Within r2SCAN meta-GGA, a (100)-oriented Mo5 W1 surface (space group C2/m) (slab thickness = 7.7 Å) is found to have a surface energy of 3.3 J/m². Within PET-OMat-S (machine-learned potential), a (110)-oriented Nb1 Sc1 Si4 surface (space group F222) (slab thickness = 4.2 Å) is found to have a surface energy of 1.3 J/m². Within DFT (PBE), the (100) surface of HfZrO4 (space group Pmmn) (7.1 Å film) is found to have a surface energy of 1.0 J/m². Within PBEsol+D3, the (010) surface of Hg2ZnTe3 (space group Imm2) (13.8 Å film) is found to have a surface energy of 0.3 J/m². a (112̄0)-oriented Al2 Ga3 P5 surface (space group R3m) (slab thickness = 5.8 Å) was studied in PET-OMat-S+D3(BJ) (machine-learned potential), where its surface energy equals 1.1 J/m². Within DFT (PBEsol), a (101)-oriented β-nickel monoaluminide surface (slab thickness = 12.2 Å) is found to have a surface energy of 1.8 J/m². a (100)-oriented Ag1 Hf2 surface (space group I4/mmm) (slab thickness = 4.8 Å) was studied in DFT (PBE), where its surface energy equals 1.8 J/m². Within MACE-MPA-0+D3(BJ) (machine-learned potential), a (110)-oriented full-Heusler NbFe₂Al surface (slab thickness = 6.3 Å) is found to have a surface energy of 2.7 J/m². Within CHGNet 0.3.0 (machine-learned potential), a (100)-oriented sodium tantalate surface (space group Cmcm) (slab thickness = 10.8 Å) is found to have a surface energy of 0.3 J/m². a (010)-oriented Au1 C2 Co1 Se2 surface (space group Pc) (slab thickness = 16.9 Å) was studied in r²SCAN+rVV10 (remark: doubtful: it includes the strain energy of another functional's geometry), where its surface energy equals 0.6 J/m². Within DFT (PBEsol), a (112̄0)-oriented hexagonal vanadium diboride surface (slab thickness = 6.0 Å) (remark: doubtful: it includes the strain energy of another functional's geometry) is found to have a surface energy of 3.5 J/m². The (010) surface of Hf2TiC3 (space group Cmmm) (6.8 Å film) was studied in DFT (PBE) (remark: doubtful: it includes the strain energy of another functional's geometry), where its surface energy equals 1.9 J/m². a (112̄0)-oriented C3 Nb1 Si2 surface (space group P3m1) (slab thickness = 7.9 Å) was studied in DFT-LDA (remark: doubtful: it includes the strain energy of another functional's geometry), where its surface energy equals 2.4 J/m². a (110)-oriented Nb1 W4 surface (space group I4/mmm) (slab thickness = 4.5 Å) was studied in DFT (PBEsol), where its surface energy equals 3.3 J/m². The (010) surface of Ga2Al2P3As (space group Cm) (3.9 Å film) was studied in RPBE (remark: doubtful: it includes the strain energy of another functional's geometry), where its surface energy equals 0.5 J/m². Within DFT (PBEsol), a (110)-oriented zircon-type hafnium silicate surface (slab thickness = 4.7 Å) (remark: doubtful: it includes the strain energy of another functional's geometry) is found to have a surface energy of 1.4 J/m². a (112̄0)-oriented Co1 Cu1 Si4 surface (space group R3̄m) (slab thickness = 3.8 Å) was studied in DFT (PBE) (remark: doubtful: it includes the strain energy of another functional's geometry), where its surface energy equals 1.1 J/m². Within MEAM (force field), a (112̄0)-oriented Co1 Pd1 surface (space group P6̄m2) (slab thickness = 9.3 Å) is found to have a surface energy of 2.1 J/m². Within DFT (PBEsol), a (100)-oriented Co1 Ni2 Si6 surface (space group I4/mmm) (slab thickness = 3.8 Å) is found to have a surface energy of 1.7 J/m². a (010)-oriented Cr1 H1 V1 surface (space group Cm) (slab thickness = 7.2 Å) was studied in DFT (PBE) (remark: doubtful), where its surface energy equals 2.7 J/m². a (0001)-oriented h-BN-type magnesium oxide surface (slab thickness = 8.5 Å) was studied in DFT (PBE), where its surface energy equals 0.8 J/m². In the lab, MgO (Fm-3m) shows a mean surface energy of 1 J/m² (298 K, in vacuum). a (112̄0)-oriented Pb1 Se2 Ta1 surface (space group P6̄m2) (slab thickness = 6.8 Å) was studied in PW91 (remark: doubtful: it includes the strain energy of another functional's geometry), where its surface energy equals 0.8 J/m². Within PET-OMat-S (machine-learned potential), a (112̄0)-oriented Hf1 Zr1 surface (space group P6̄m2) (slab thickness = 9.7 Å) is found to have a surface energy of 1.8 J/m². Within PET-OMat-S (machine-learned potential), a (111)-oriented fcc gold surface (slab thickness = 12.0 Å) is found to have a surface energy of 0.6 J/m². As measured, Au (fcc, Fm-3m) has a mean surface energy of 1.4 J/m² (solid surface tension).